## Bi4STe2Se3 in No. 8
HSE06+D3 results
calculated density: 7.414 g/cc
⟨dNN⟩: 2.883 angstrom
cell length a: 20.10 angstrom
lattice parameter b: 4.197 angstrom
cell length c: 7.271 angstrom
cell angle beta (conventional cell): 96.80 °

## HfTi3Zr4O4 in P3m1
r²SCAN results
calculated density: 7.148 g/cc
⟨dNN⟩: 2.228 angstrom
cell length a: 6.294 angstrom
cell length c: 5.085 angstrom
mean Hf–neighbor distance (3 nearest neighbors): 2.248 angstrom
mean Ti–neighbor distance (3 nearest neighbors): 2.186 angstrom